Compound; Space group; Case; Method; Average N–W bond length over 2 bonds to the defect N [Å]
2H-WSe₂; P6₃/mmc; Ta replacing W paired with N replacing Se, 2H polytype, lattice fixed to experiment, defect charge -1, point group Cs; RPBE; 2.017